First-principles data

With r²SCAN+rVV10, we obtain for the reaction H* + H* → H2(g) (recombinative desorption) at two neighbouring rebonded atoms at a step's foot (Si-H and Ge-H) on hydrogen-terminated Si(001)-2×1 surface with SB steps in the rebonded configuration (A = 4.73 nm² per surface cell) a H-H distance at the transition state (a bond that the reaction forms) of 0.79 Å, a Si-H distance at the transition state (a bond that the reaction breaks) of 2.34 Å, a Ge-H distance at the transition state (a bond that the reaction breaks) of 2.37 Å and a lower bound on the transition state's imaginary frequency of 226 cm-1.